First-principles data

As dangling bond (backed by two Ga) with added OH near the interface of Al2O3 on As-terminated GaAs(001), in the GaAs, 0.7 Å away from interface 1 with Al₂O₃, top (001) face, arsenic termination / r²SCAN (remark: one site in one model; the site was built around H, so may be tight; a lower structure may be missing; the passivant doesn't stay bonded at the defect; the defect moves or rebonds away from this site; not checked against measurements) / passivation reaction energy (exothermic negative), exchanging atoms with O₂ and H₂ gas molecules, Fermi level at mid-gap of GaAs: -3.67 eV / ΔE_pass for H₂O → 1/2 H₂ passivation (exothermic < 0), EF at midgap of GaAs: -1.18 eV
a C dangling bond (backed by three Si) with added OH near the interface of Al2O3 on 4H-SiC(0001), 1.1 Å into the 4H-SiC from interface 2, the C face, (000-1), of 4H-SiC against Al2O3 / r²SCAN (remark: one site in one model; the site was built around H, so may be tight; a lower structure may be missing; the passivant also bonds to other atoms; its depth differs with its charge; not checked against measurements) / passivation reaction energy (negative if exothermic) exchanging atoms with O2 molecules and H2 molecules (Fermi level at mid-gap of 4H-SiC): -1.80 eV / reaction energy of passivation by H₂O with 1/2 H₂ released (negative if exothermic), EF at mid-gap of 4H-SiC: 0.68 eV